LDA gives ZrPtSb [Pnma] (remark: doubtful: it includes the strain energy of another functional's geometry) an enthalpy of formation of -0.74 eV atom⁻¹.